When a Si dangling bond (backed by three Si, a centre of the Pb family) near the interface of SiO2/Si(001) (model 3) (0.9 Å into the Si from interface 1, total charge 0, reaction: Si• + H2 → Si-H + H) is calculated with HSE06 (remark: one path at one site in one model; the released atom ends up bonded, not free; this method missed its lab check), the forward barrier is 1.13 eV, the reverse barrier is 0.63 eV and the reaction energy (final less initial state) is 0.50 eV.
When a-Al2O3/a-In3GaZn2O8 interface with a nearby oxygen vacancy (1.3 Å into the amorphous Al2O3 from interface 1, total charge +1, reaction: H in the O vacancy → the vacancy + H on a nearby anion) is calculated with HISS (remark: one path at one site in one model; an end point may not be fully relaxed; the reactants have a lower arrangement; not checked against measurements), the forward barrier is 1.66 eV and the reaction energy (final less initial state) is 0.49 eV.
When an O vacancy near the interface of GeO2 on Ge(001) (0.6 Å into the amorphous GeO2 from interface 1, total charge 0, reaction: Ge-Ge + H2 → Ge-H + H-Ge) is calculated with HISS (remark: one path at one site in one model; the bonds that change differ from those named; may include a change elsewhere in the stack; not checked against measurements), the forward barrier is 1.30 eV, the reverse barrier is 2.23 eV and the reaction energy (final less initial state) is -0.93 eV.
When a silicon dangling bond back-bonded to three carbon atoms near the interface of SiO2 on the polar basal faces of 4H-SiC (model #2) (0.7 Å into the 4H-SiC from interface 1, the Si face, (0001), of 4H-SiC against SiO2, total charge 0, reaction: Si• + H2 → Si-H + H) is calculated with LC-ωPBE (remark: one path at one site in one model; the same calculation in HSE06 missed its lab check), the forward barrier is 0.56 eV, the reverse barrier is 0.11 eV and the reaction energy (final less initial state) is 0.45 eV.
We ran RPBE on a-SiO2/a-InGaZnO4 interface with a nearby oxygen vacancy (5.9 Å into the amorphous SiO2 from interface 2, total charge 0, reaction: Si-Si + HF → Si-F + H-Si) (remark: one path at one site in one model; may include a change elsewhere in the stack; the reactants have a lower arrangement; not checked against measurements) and found that its forward barrier is 1.73 eV and its reaction energy (final less initial state) is 0.11 eV.
We ran r2SCAN on HfSiO4/Si(001) interface with a nearby oxygen vacancy (0.4 Å into the amorphous HfSiO4 from interface 1, the upper (001) face of Si against HfSiO4, total charge +1, reaction: H in the O vacancy → the vacancy + H on a nearby anion) (remark: one path at one site in one model; not checked against measurements) and found that its forward barrier is 1.90 eV.
When a gallium dangling bond back-bonded to three nitrogen atoms near the interface of Si3N4 on polar GaN faces (0.6 Å into the GaN from interface 1, the Ga face, (0001), of GaN against Si3N4, total charge 0, reaction: Ga-H + H′2 → Ga-H′ + HH′) is calculated with r²SCAN+rVV10 (remark: one path at one site in one model; not checked against measurements), the forward barrier is 1.17 eV, the reverse barrier is 1.17 eV and the reaction energy (final less initial state) is 0.00 eV.
When a-HfO2/a-InGaZn4O7 interface with a nearby oxygen vacancy (2.9 Å into the amorphous InGaZn4O7 from interface 2, total charge +2, reaction: H in the O vacancy + H on a nearby anion → the vacancy + H2) is calculated with HISS (remark: one path at one site in one model; the reactants have a lower arrangement; not checked against measurements), the forward barrier is 0.95 eV and the reaction energy (final less initial state) is 0.82 eV.
We ran r2SCAN on a dangling bond of O3≡Si• type near the SiO2/Si0.75Ge0.25(110) interface (Si0.75Ge0.25 strained to Si) (4.3 Å into the amorphous SiO2 from interface 2, total charge 0, reaction: Si• + H2O → Si-OH + H) (remark: one path at one site in one model; an end point may not be fully relaxed; not checked against measurements) and found that its forward barrier is 0.14 eV, its reverse barrier is 0.76 eV and its reaction energy (final less initial state) is -0.62 eV.
We ran r2SCAN on a Ga dangling bond (backed by two As and one O) near the interface of Al2O3 on cation-terminated In0.5Ga0.5As(001) (0.5 Å into the In0.5Ga0.5As from interface 2, the lower cation-terminated (001) face of In0.5Ga0.5As against Al2O3, total charge 0, reaction: Ga-H + H′2 → Ga-H′ + HH′) (remark: one path at one site in one model; the reactants have a lower arrangement; not checked against measurements) and found that its forward barrier is 0.22 eV and its reaction energy (final less initial state) is -0.49 eV.
When a twofold-coordinated N with a dangling bond (bonded to two Si) near the Si4O5N2/Si(001) interface (4.6 Å into the amorphous Si4O5N2 from interface 2, total charge 0, reaction: N-H → bare N + H on a nearby anion) is calculated with HISS (remark: one path at one site in one model; not checked against measurements), the forward barrier is 2.90 eV, the reverse barrier is 0.60 eV and the reaction energy (final less initial state) is 2.30 eV.
We ran r2SCAN on a regular Hf-O bond near the interface of amorphous HfO2 on amorphous SiO2 (2.1 Å into the amorphous HfO2 from interface 1, total charge 0, reaction: Hf-O + H2 → Hf-H + H-O) (remark: one path at one site in one model; not checked against measurements) and found that its forward barrier is 1.93 eV, its reverse barrier is 0.28 eV and its reaction energy (final less initial state) is 1.65 eV.